HfSTe, two-dimensional crystal, +0.5% in-plane biaxial strain / DFT (PBEsol) / mean distance to the nearest neighbour: 2.642 Å / height between the outermost atoms: 3.194 Å / shortest distance from S to its first shell of neighbours: 2.524 Å / longest distance from S to its first shell of neighbours: 2.524 Å
TaWMo2As4 (Pmm2), cell parameters taken from TaWMo2P4 / DFT (PBE) / mean distance to the nearest neighbour: 2.476 Å / mean distance from the As site to its 6 nearest neighbours: 2.483 Å
WO2, two-dimensional crystal / DFT (r2SCAN) / mean distance to the nearest neighbour: 2.044 Å / height between the outermost atoms: 2.464 Å / lattice constant a: 2.824 Å / mean distance from the O site to its 3 nearest neighbours: 2.044 Å
HMnO2 (Cmcm), cell parameters taken from HCoO2 / DFT (r2SCAN) / mean distance to the nearest neighbour: 1.530 Å / mean distance from the Mn site to its 6 nearest neighbours: 1.948 Å